First-principles data

r²SCAN run on ZrTiCu2Ge4 in P4mm finished: ρλ figure of merit along the worst transport axis = 20.6 ×10⁻¹⁶ Ω m²